Calculated properties

Ca<sub>2</sub>MgNP in P4/mmm
functional: optPBE-vdW
volume: 18.9 Å³/atom

Ag<sub>4</sub>Li<sub>2</sub>InGa in Cmmm, fixed Ag<sub>4</sub>Zn<sub>2</sub>InGa cell
functional: HSE06
calculated band gap: 0.00 eV

NbV<sub>3</sub>Au<sub>4</sub>Al<sub>4</sub> in C2/m
functional: r2SCAN
remark: not the ground state
volume: 16.1 Å³/atom

TiWCAs in P6<sub>3</sub>mc
functional: PBEsol
remark: without LO-TO splitting
highest zone-center phonon: 662 cm-1

Cs2TiF4Cl2 in C2/m, at 3 GPa
functional: HSE06
lowest optical phonon at the zone centre (negative if imaginary): 43.45 cm⁻¹

NbTe2Br2 in P-1, +4.5% biaxial strain in the (001) plane
functional: rVV10
remark: without LO-TO splitting
highest zone-center phonon: 241 cm-1

TiTa2W3 in P4/mmm
functional: PET-MAD-S 1.6 (machine-learned potential)
bulk modulus: 195 GPa

Ba<sub>2</sub>Rh<sub>2</sub>Si<sub>5</sub>Ge in Amm2
functional: HSE06
volume: 19.4 Å³/atom

CaAlNi4 in F-43m, on the lattice of CaMgNi4
functional: HSE06
lowest optical phonon at the zone centre (negative if imaginary): 112.3 cm⁻¹

In<sub>2</sub>O<sub>3</sub> in Pbcn, +4.5% (001) biaxial strain
functional: PBEsol
calculated band gap: 0.43 eV
expt.: unstrained In2O3 (cubic, Ia-3): band gap = 2.8 eV

CsKTl<sub>2</sub>O<sub>2</sub> in Cm
functional: r2SCAN
volume: 26.7 Å³/atom

Ba<sub>4</sub>SeTe<sub>3</sub> in Cmmm
functional: r2SCAN
remark: doubtful
electron effective mass: 0.39 m_e